{"formula": "Fe2PS3", "sg": "Pm", "xc": "r2SCAN meta-GGA", "average atomic basin volume of iron from Bader analysis [Å³]": 9.3, "average atomic basin volume of phosphorus from Bader analysis [Å³]": 14.9, "average atomic basin volume of sulfur from Bader analysis [Å³]": 16.0}
{"formula": "CsNpVBr6", "sg": "P312", "xc": "r²SCAN+U+rVV10 shifted to the HSE06 gap", "refractive index extrapolated to infinite wavelength": 1.71, "electronic contribution to the dielectric constant": 2.91, "589 nm refractive index": 1.73, "Δn (long-wavelength limit)": 0.037, "optical birefringence at 589 nm": 0.044, "reciprocal dispersive power": 35}
{"formula": "Cu2MgF6", "sg": "Pnnm", "xc": "r2SCAN meta-GGA", "separation of the two highest valence bands in the VBM spin channel [eV]": 0.15}
{"formula": "SmCuW2O8", "sg": "P-1", "xc": "HSE06 hybrid DFT", "remark": "4f levels left out", "calculated Eg^dir [eV]": 2.62, "calculated band gap with SOC [eV]": 2.54, "calculated Eg^dir (with SOC) [eV]": 2.56}